Calculated properties

Li3Ag2Cu (space group Amm2), -3% biaxial strain in the (001) plane; MACE-MPA-0 (machine-learned potential); elastic strain energy 6.359 meV atom⁻¹; average in-plane normal stress (+ tensile, − compressive) -2.242 GPa
TaMoAuAl5 (space group Pmm2), -0.5% biaxial strain in the (100) plane; CHGNet 0.3.0 (machine-learned potential) (remark: doubtful: it relaxed to a cell whose proportions differ from the given one's by over 8%); elastic strain energy 0.103 meV atom⁻¹; average in-plane normal stress (+ tensile, − compressive) -0.214 GPa
monoclinic Sn$_3$Cu$_7$ (space group C2/m), +3% [001] uniaxial strain, lateral dimensions fixed; DFT-PBEsol (remark: doubtful: the k-mesh, or the interpolation on it, may be too coarse); elastic strain energy 5.337 meV atom⁻¹; uniaxial stress (tension positive) 3.509 GPa
orthorhombic AlGa$_6$N$_3$As$_4$ (space group Imm2), shear strain of +2.25% between the [010] and [001] directions; DFT-PBEsol; elastic strain energy 1.638 meV atom⁻¹; τ 1.355 GPa
stannite copper zinc germanium selenide, uniaxial strain ε = +3% along [110]; r2SCAN+rVV10; elastic strain energy 4.701 meV atom⁻¹; uniaxial stress (tension positive) 2.325 GPa
trigonal Tl$_4$Ga$_3$InSe$_8$ (space group P3m1), +1% equibiaxial strain in (0001), other strain components zero; rev-vdW-DF2; elastic strain energy 1.232 meV atom⁻¹; average in-plane normal stress (+ tensile, − compressive) 0.751 GPa
rhombohedral Sr$_4$Te$_3$ (space group R$\bar{3}$m), -2.4% [1$\bar{1}$00] uniaxial strain, lateral dimensions fixed; MACE-MPA-0+D3(BJ) (machine-learned potential); elastic strain energy 2.974 meV atom⁻¹; uniaxial stress (tension positive) -1.008 GPa
rhombohedral Sc$_4$Ba$_3$O$_9$ (space group R$\bar{3}$), biaxially strained by -2% in the (0001) plane; DFT-PBEsol (remark: doubtful: the cell's symmetry or starting geometry may have kept it from a lower structure); elastic strain energy 11.29 meV atom⁻¹